ordered InSb0.75As0.25 in P3m1, No. 156 by HSE06 (remark: doubtful: it includes the strain energy of another functional's geometry) -> formation energy from the elements -0.23 eV per atom
Sn3Si2 in I41/amd by HSE06 -> formation energy from the elements 0.16 eV per atom
NbV2N in C2/m by mBEEF (remark: doubtful: it includes the strain energy of another functional's geometry) -> formation energy from the elements -0.76 eV per atom
H4NI phase III by PET-MAD-S 1.6+D3(BJ) (machine-learned potential) -> formation energy from the elements -0.55 eV per atom; vs experimental value: H4NI (Fm-3m): formation enthalpy -201.4 kJ/mol, or -0.3479 eV/atom (298 K)
AgGa3As2Se2 in P-4m2, No. 115 by PET-MAD-S 1.6 (machine-learned potential) -> formation energy from the elements -0.48 eV per atom
LaCo2BGe in I4mm by MACE-MPA-0 (machine-learned potential) -> formation energy from the elements -0.47 eV per atom
Pt2Rh3Al5 in P4/mmm by optB86b-vdW (remark: doubtful: it includes the strain energy of another functional's geometry) -> formation energy from the elements -1.00 eV per atom
La3LuS4F4 in Imm2, No. 44 by PBEsol -> formation energy from the elements -3.04 eV per atom